First-principles data

With DFT (PBEsol), we obtain for substitutional zinc on the arsenic site (ZnAs) in PtLaAs (P6₃/mmc, hexagonal) (1 in 12) a substitution energy of 1.8 eV. With r2SCAN0, we obtain for SnSrO₂ (Pmmn, orthorhombic) a theoretical band gap E_g of 2.8 eV.